Q: What does HSE06 give for the Ti 2p3/2 core level of orthorhombic CaTiO3 (space group Pnma)?
A: The binding energy relative to the valence band maximum is 455.11 eV.

Task: estimate the PBEsol on HSE06 bands result for electrons in zinc-blende CdSe (space group F-43m).
Answer: energy of the highest-frequency phonon mode 25 meV

Task: estimate the r2SCAN + spin-orbit coupling result for electron carriers in monoclinic TaScBa2S6 (space group No. 14) (remark: The undoped crystal's own electrons and holes change the coefficient by 10 μV/K or more up to 10¹⁸ per cm³ at 900 K, and the second set's often at heavier doping and lower temperature too. Those values hang on the gap, and on giving electrons and holes the same relaxation time. r2SCAN usually makes a gap too narrow. HSE06 gives these bands a gap of 1.47 eV).
Answer: maximum S²σ/τ at 300 K 25 ×10¹⁰ W/(m K² s), maximum S²σ/τ at 600 K 51 ×10¹⁰ W/(m K² s) and maximum S²σ/τ at 900 K 73 ×10¹⁰ W/(m K² s)

Q: What does HSE06 + spin-orbit coupling give for SrCuScTe2S (space group Cmcm)?
A: The intrinsic charge-carrier density (ni, 600 K) is 4.2e+15 cm⁻³ and the intrinsic charge-carrier density (ni, 900 K) is 1.6e+17 cm⁻³.

Task: estimate the r2SCAN result for M-type yttrium tantalate.
Answer: percent change in lattice parameter a per 1% change in volume 0.29, axial strain εb (%) at a volume strain of 1% 0.46 and axial strain εc (%) at a volume strain of 1% 0.24

Q: What does r2SCAN give for tetragonal MgCuO2 (space group No. 141) (T = 600 K)?
A: The κL,a is 12 W/(m K), the lattice thermal conductivity κl in the b direction is 12 W/(m K) and the lattice part of the thermal conductivity along c is 4.3 W/(m K).

Task: estimate the r2SCAN result for La2ThS5 (space group Pnma).
Answer: one-dimensional r.m.s. amplitude of vibration of lanthanum atoms at 298 K 0.086 angstrom, one-dimensional r.m.s. amplitude of vibration of thorium atoms at 298 K 0.076 angstrom and one-dimensional r.m.s. amplitude of vibration of sulfur atoms at 298 K 0.091 angstrom

Q: What does r2SCAN give for monoclinic HgAg4Si2S7 (space group No. 9)?
A: The maximum thickness-shear-mode (TSM) coupling coefficient k² is 17.5 %, the maximum effective transverse piezoelectric coefficient e31,f is 0.90 C m⁻² and the highest piezoelectric harvester figure of merit is 6.9 GPa.